Ru replacing Ga (Ru_Ga) in wurtzite GaN (charge 0, spin 1/2, about Cs symmetry, nucleus: Ru with 4 N at 2.00 to 2.04 Å, part of the defect and with the most spin) was studied in HSE06 (remark: transition-metal guests' couplings missed their lab check; the orbital term is left out, and may be large), where its ¹⁰¹Ru A-tensor principal component (smallest in magnitude) equals 8.30 MHz, its intermediate-magnitude principal value of the ¹⁰¹Ru hyperfine tensor equals 46.9 MHz, its A(¹⁰¹Ru) principal component of largest magnitude equals 116 MHz and its core-polarization part of the isotropic ¹⁰¹Ru hyperfine coupling equals 17.5 MHz.